Calculated properties

## SnTiBa$_{2}$O$_{6}$ (P4/mmm), (110) in-plane biaxial strain of -0.75%
PET-MAD-S 1.6+D3(BJ) (machine-learned potential) results
energy relative to the unstrained cell: 1.712 meV/atom
mean in-plane stress, positive in tension: -2.772 GPa

## CrZrN$_{2}$ (P$\bar{6}$m2)
DFT-PBEsol results
remark: not the ground state
energy of formation: -1.04 eV per atom

## MnAs$_{2}$O$_{6}$ (P$\bar{3}$1m)
DFT-PBE results
volume: 10.9 Å³ per atom

## BiSbTe$_{3}$ (R3m), -0.75% uniaxial strain parallel to [1$\bar{1}$00]
PBE+D3(BJ) results
remark: doubtful: the gap is so narrow that the bands may be crossed or inverted
theoretical band gap: 0.09 eV

## Ca3BiTaO7 (I4mm)
rSCAN results
remark: doubtful: it includes the strain energy of another functional's geometry
energy of formation: -2.59 eV per atom

## Au$_{2}$PtMn$_{3}$Sb$_{3}$ (P3m1)
PET-OMat-S (machine-learned potential) results
volume: 21.7 Å³ per atom

## InGaPSb (P3m1)
DFT-PBEsol results
density of states within about 0.2 eV of the Fermi level: 0.175 states/eV per atom

## TaNb$_{2}$TiO$_{8}$ (Pm), (010) plane strained biaxially by +3.6%, remaining dimensions unchanged
DFT-PBE results
density of states within about 0.4 eV of the Fermi level: 0.454 states/eV per atom
mean in-plane stress, positive in tension: 10.50 GPa

## MoCr$_{2}$O$_{9}$ (Cmmm), keeping the W$_{2}$MoO$_{9}$ lattice
DFT (LDA) results
theoretical band gap: 0.00 eV

## ordered Ga$_{0.5}$Al$_{0.5}$N (R3m), ordered, space group R3m, 25% unlike pairs
HSE06@PBE results
theoretical band gap: 3.66 eV

## Bi$_{2}$Te$_{3}$ (dibismuth tritelluride) (R$\bar{3}$m), (0001) in-plane biaxial strain of -0.75%
PBE+D3(BJ) results
lattice constant a: 4.351 Å
lattice constant c: 30.37 Å
density: 8.011 g/cm³
mean distance to the nearest neighbour: 3.096 Å
shortest distance from Bi to its first shell of neighbours: 3.062 Å
longest distance from Bi to its first shell of neighbours: 3.232 Å
measured: unstrained Bi2Te3 (R-3m): a = 4.38, c = 30.57 Å; unstrained Bi2Te3 (rhombohedral, R-3m): density 7.85 g/cm³

## LaLuO$_{3}$ (lanthanum lutetium oxide) (P3m1), (0001) in-plane biaxial strain of +3%
DFT-PBEsol results
volume: 14.6 Å³ per atom

## ordered Cd$_{0.5}$Hg$_{0.5}$S$_{0.5}$Te$_{0.5}$ (P3m1), (0001) plane strained biaxially by +1.6%, remaining dimensions unchanged
DFT-PBE results
lowest optical phonon at the zone centre (negative if imaginary): 22.42 cm⁻¹

## MnMgCs$_{2}$F$_{6}$ (R3m)
PBE+U results
energy of formation: -3.26 eV per atom

## SiO$_{2}$ (silicon(IV) oxide) (C2), -1% uniaxial strain parallel to [010]
BKS (force field) results
energy relative to the unstrained cell: 0.392 meV/atom
uniaxial stress, positive in tension: -0.699 GPa

## ordered Sc$_{0.5}$Al$_{0.5}$N (P3m1), -3.6% [11$\bar{2}$0] uniaxial strain, lateral dimensions fixed
DFT-PBEsol results
mean distance to the nearest neighbour: 1.916 Å
shortest distance from N to its first shell of neighbours: 1.866 Å
longest distance from N to its first shell of neighbours: 2.123 Å